Calculated properties

r²SCAN predicts that Ta substituting for Ni at the Σ9 (221)[1-10] symmetric tilt grain boundary in CsCl-type NiAl (1.35 solute atoms per nm²) (remark: a lower structure may exist) has a min. Ta-Ni interatomic distance, d_min of 2.51 Å, a min. Ta-Al interatomic distance, d_min of 2.62 Å, a Bader charge of the Ta solute of -0.59 e and a normal expansion relative to the clean grain boundary of 0.12 Å.